Computed values

At the r2SCAN level, an extra C atom in amorphous Ru70Ta30 (in one cell, at the highest saddle of the easiest endless path, with nearby atoms Ru 1.98, Ru 1.98, Ru 2.04, Ru 2.09, Ta 2.21, Ta 2.55 Å away) (remark: a learned potential made the glass; no mode is imaginary here, as the unstable one also moves the host) shows a frequency of the lowest of three localized C vibrations with the host held fixed of 198 cm-1, a C vibrational frequency (host atoms fixed, middle of three modes) of 590 cm-1 and a carbon vibrational wavenumber in the fixed host (highest of three modes) of 658 cm-1.